formula & space group & theory & result \\
\hline
nickel palladium boride (Ni$_2$PdB) & No. 63 & r²SCAN & electrons per atom (filled shells, Ni 3d) 8.8; band centre from the Fermi level (filled shells, Ni 3d) -1.97 eV; electrons per atom (filled shells, Pd 4d) 9.2; band centre from the Fermi level (filled shells, Pd 4d) -3.51 eV; electrons per atom (filled shells, B 2p) 2.7; band centre from the Fermi level (filled shells, B 2p) -4.80 eV \\
Y3Zn3Ga2 & Cmcm & r²SCAN & electrons per atom (filled shells, Y 4d) 2.2; band centre from the Fermi level (filled shells, Y 4d) -1.94 eV; electrons per atom (filled shells, Zn 3d) 9.9; band centre from the Fermi level (filled shells, Zn 3d) -7.36 eV; electrons per atom (filled shells, Ga 4s) 1.3; band centre from the Fermi level (filled shells, Ga 4s) -6.62 eV \\
cerium gallium hydride (CeGa$_2$H$_2$) & No. 191 & r²SCAN & electrons per atom (filled shells, Ce 5d) 2.1; band centre from the Fermi level (filled shells, Ce 5d) -4.01 eV; electrons per atom (filled shells, Ce 4f) 1.3; band centre from the Fermi level (filled shells, Ce 4f) -0.37 eV; electrons per atom (filled shells, Ga 4s) 0.9; band centre from the Fermi level (filled shells, Ga 4s) -7.61 eV \\
AcNiRuO6 & P312 & r2SCAN+U & electrons per atom (filled shells, Ni 3d) 7.9; band centre from the valence band top (filled shells, Ni 3d) -4.20 eV; electrons per atom (filled shells, Ac 6d) 0.9; band centre from the valence band top (filled shells, Ac 6d) -3.57 eV; electrons per atom (filled shells, Ac 5f) 0.4; band centre from the valence band top (filled shells, Ac 5f) -2.90 eV \\